formula  system  theory  result
gaseous Rh(iPr-amd)(C2H4)2  iPr-amd: N,N'-diisopropylacetamidinato  PBE0-D3(BJ)  shortest Rh–N bond distance between the central atom and a ligand 2.085 Å; upper end of the range of central Rh to ligand N distances 2.090 Å; shortest Rh–C bond distance between the central atom and a ligand 2.104 Å; upper end of the range of central Rh to ligand C distances 2.120 Å; IAO atomic charge at the Rh center 0.64 e; QTAIM atomic charge q(Rh) at the central atom 0.65 e
gaseous Rh(Me-amd)(cod)⁺  doublet, cation of: (1,5-cyclooctadiene)(N,N'-dimethylacetamidinato)rhodium  ωB97X-D3(BJ)  minimum center–ligand bond length r(Rh–N) 2.002 Å; maximum centre-to-ligand Rh–N distance 2.007 Å; minimum center–ligand bond length r(Rh–C) 2.206 Å; maximum centre-to-ligand Rh–C distance 2.213 Å; bond angle ∠(N–Rh–N) 65 °; N-Rh-cod angle 147 degrees
gaseous Rh(Me-amd)3  Me-amd: N,N'-dimethylacetamidinato  PBE0-D3(BJ)  shortest Rh–N bond distance between the central atom and a ligand 2.046 Å; upper end of the range of central Rh to ligand N distances 2.053 Å; IAO atomic charge at the Rh center 0.99 e; QTAIM atomic charge q(Rh) at the central atom 1.21 e
gaseous Rh(Me-amd)(CO)⁻  doublet, anion of: carbonyl(N,N'-dimethylacetamidinato)rhodium  ωB97X-D3(BJ)  minimum center–ligand bond length r(Rh–N) 2.205 Å; maximum centre-to-ligand Rh–N distance 2.278 Å; r(Rh-C) (center to ligand) 1.794 Å; smallest carbon–rhodium–nitrogen angle 116 °; largest ∠C–Rh–N 175 °; bond angle ∠(N–Rh–N) 59 °